Computed values

BaSb<sub>2</sub> in P2<sub>1</sub>/m
functional: DFT (PBEsol)
shortest distance from Ba to another atom: 3.489 Å